DFT results

| Compound | Space group | Case | Theory | Remark | Result |
|---|---|---|---|---|---|
| OSc2Ti | Cmmm | - | HSE06 | - | density of states within about 0.2 eV of the Fermi level 0.504 states/eV per atom; mean Fermi velocity 4.016 10⁵ m/s |
| omega-niobium metal | P6/mmm | +3% uniaxial strain along [1-100] | HSEsol | - | density of states within about 0.2 eV of the Fermi level 0.829 states/eV per atom; mean Fermi velocity 5.463 10⁵ m/s; energy relative to the unstrained cell 9.550 meV/atom; uniaxial stress, positive in tension 5.847 GPa |
| Zr5Ru | Cmmm | - | HISS | - | density of states within about 0.2 eV of the Fermi level 0.595 states/eV per atom |
| D022 zirconium trialuminide | - | - | r²SCAN | - | density of states within about 0.2 eV of the Fermi level 0.320 states/eV per atom; mean Fermi velocity 6.401 10⁵ m/s |
| NbWSSe3 | P3m1 | - | HISS | - | density of states within about 0.2 eV of the Fermi level 0.355 states/eV per atom |
| N3Nb2V4 | C2 | - | WC | - | density of states within about 0.2 eV of the Fermi level 0.539 states/eV per atom |
| In2AlAs2N | Imm2 | - | r²SCAN | - | density of states within about 0.2 eV of the Fermi level 0.051 states/eV per atom |
| MgNScY2 | P4/mmm | - | optB88-vdW | - | density of states within about 0.2 eV of the Fermi level 0.693 states/eV per atom |
| AlBaPtSn2 | Imm2 | on the lattice of BaPtInSn2 | r²SCAN | - | density of states within about 0.2 eV of the Fermi level 0.388 states/eV per atom |
| dicobalt carbide | Pnnm | +2.4% uniaxial strain along [100], other dimensions held | PBEsol | - | density of states within about 0.2 eV of the Fermi level 1.015 states/eV per atom; energy relative to the unstrained cell 5.979 meV/atom; uniaxial stress, positive in tension 8.683 GPa |
| MgCdHgMnO4 | Cm | - | r²SCAN | not the ground state | density of states within about 0.2 eV of the Fermi level 0.134 states/eV per atom; spin polarisation near the Fermi level 58.26 %; largest spin moment on one atom 3.975 μB |
| MgLaNi2Ge2 | P-3m1 | - | LDA | - | density of states within about 0.2 eV of the Fermi level 0.634 states/eV per atom |
| TiPt5P | P4/mmm | - | TPSS | - | density of states within about 0.2 eV of the Fermi level 0.615 states/eV per atom |
| Pd3Pt2 | I4/mmm | +1.5% biaxial strain in the (110) plane | rev-vdW-DF2 | - | density of states within about 0.2 eV of the Fermi level 1.935 states/eV per atom |
| Ag3PdZn4 | P4/mmm | - | r2SCAN+D3(BJ)-ATM+SOC | - | density of states within about 0.2 eV of the Fermi level 0.245 states/eV per atom |
| Al4Ru5Ta | P4/mmm | - | revTPSS | - | density of states within about 0.2 eV of the Fermi level 0.594 states/eV per atom |
| anti-CdI2-type dititanium oxide | P-3m1 | - | LDA | - | density of states within about 0.2 eV of the Fermi level 0.363 states/eV per atom; mean Fermi velocity 3.611 10⁵ m/s |
| Al4As3N | Pmm2 | on the lattice of Ga4NAs3 | LDA | - | density of states within about 0.2 eV of the Fermi level 0.036 states/eV per atom |
| MoNi2 | P6/mmm | - | r²SCAN | - | density of states within about 0.2 eV of the Fermi level 0.805 states/eV per atom; mean Fermi velocity 4.334 10⁵ m/s |
| Ga3NPSb | P3m1 | - | HSE06 | - | density of states within about 0.2 eV of the Fermi level 0.080 states/eV per atom |
| In4N3Sb | Pm | - | r2SCAN+SOC | - | density of states within about 0.2 eV of the Fermi level 0.131 states/eV per atom |
| Ga2In2N3Sb | R3m | at 4 GPa | r2SCAN+SOC | - | density of states within about 0.2 eV of the Fermi level 0.110 states/eV per atom |
| CdNaP | P-6m2 | - | PBEsol | - | density of states within about 0.2 eV of the Fermi level 0.040 states/eV per atom; shear modulus (Hill average) 10.83 GPa; Young's modulus (Hill average) 29.60 GPa; elastic constant C11 106.5 GPa; elastic constant C12 68.38 GPa; elastic constant C13 4.54 GPa |
| C11b PdTi2 | - | +1.5% biaxial strain in the (110) plane, other dimensions held | vdW-DF3-opt2 | - | density of states within about 0.2 eV of the Fermi level 0.666 states/eV per atom; mean Fermi velocity 3.934 10⁵ m/s; energy relative to the unstrained cell 7.235 meV/atom; mean in-plane stress, positive in tension 4.694 GPa |